Q: What does r²SCAN+rVV10 give for AuGe3Te4 in Amm2, No. 38?
A: The Im ε_inter at ħω = 0.5 eV is 38, the Im ε_inter at ħω = 0.75 eV is 82, the Im ε_inter at ħω = 1 eV is 98, the Im ε_inter at ħω = 1.25 eV is 68, the Im ε_inter at ħω = 1.5 eV is 54 and the Im ε_inter at ħω = 2 eV is 35.

Q: What does r2SCAN give for Nb2RhAu2 in Immm, No. 71?
A: The Im ε_inter at ħω = 3 eV is 18 and the Im ε_inter at ħω = 5 eV is 12.

Task: estimate the r2SCAN result for Sc2RuC2 in P4/mbm, No. 127.
Answer: Im ε_inter at ħω = 3 eV 20 and Im ε_inter at ħω = 5 eV 9.5

Task: estimate the r2SCAN result for Hf2AuC in Cmcm, No. 63.
Answer: Im ε_inter at ħω = 3 eV 12 and Im ε_inter at ħω = 5 eV 8.7

Task: estimate the r2SCAN result for LaHfRh2 in P4/mmm.
Answer: Im ε_inter at ħω = 0.5 eV 60, Im ε_inter at ħω = 0.75 eV 36, Im ε_inter at ħω = 1 eV 33, Im ε_inter at ħω = 1.25 eV 31, Im ε_inter at ħω = 1.5 eV 27 and Im ε_inter at ħω = 2 eV 17

Task: estimate the r2SCAN result for TiRuAs in P-62m.
Answer: Im ε_inter at ħω = 3 eV 19 and Im ε_inter at ħω = 5 eV 8.8

Task: estimate the r2SCAN result for Hf4AlGeN2 in P-6m2.
Answer: Im ε_inter at ħω = 3 eV 15 and Im ε_inter at ħω = 5 eV 6.4

Task: estimate the r2SCAN result for CaRh2GeSi in I4mm, No. 107.
Answer: Im ε_inter at ħω = 0.5 eV 24, Im ε_inter at ħω = 0.75 eV 33, Im ε_inter at ħω = 1 eV 22, Im ε_inter at ħω = 1.25 eV 18, Im ε_inter at ħω = 1.5 eV 20 and Im ε_inter at ħω = 2 eV 16

Task: estimate the r2SCAN result for SrAl2Ge2 in Pnma, No. 62.
Answer: Im ε_inter at ħω = 3 eV 29 and Im ε_inter at ħω = 5 eV 7.9

Task: estimate the r2SCAN result for RuRh in P-6m2.
Answer: Im ε_inter at ħω = 3 eV 30 and Im ε_inter at ħω = 5 eV 6.1

Q: What does r2SCAN give for Y2FeAlC in P4/mmm, No. 123?
A: The Im ε_inter at ħω = 0.5 eV is 30, the Im ε_inter at ħω = 0.75 eV is 23, the Im ε_inter at ħω = 1 eV is 15, the Im ε_inter at ħω = 1.25 eV is 15, the Im ε_inter at ħω = 1.5 eV is 18 and the Im ε_inter at ħω = 2 eV is 22.

Task: estimate the r2SCAN result for La2Pd6Al in R-3m, No. 166.
Answer: Im ε_inter at ħω = 0.5 eV 24, Im ε_inter at ħω = 0.75 eV 20, Im ε_inter at ħω = 1 eV 18, Im ε_inter at ħω = 1.25 eV 19, Im ε_inter at ħω = 1.5 eV 15 and Im ε_inter at ħω = 2 eV 16